- a-InGaZnO4, O atom (bonded to 1 In, 1 Ga and 1 Zn; 3.37 Å from the defect) at interstitial H (charge -1; as H on metal; nearest metals Zn at 1.6 Å, Ga at 1.9 Å, Zn at 2.7 Å, Zn at 3.0 Å and Zn at 3.6 Å): HSE06 on r2SCAN geometries (remark: such values missed their lab check; a learned potential made the glass; usually not the lowest form at this charge) quadrupole coupling C_Q of ¹⁷O 4.34 MHz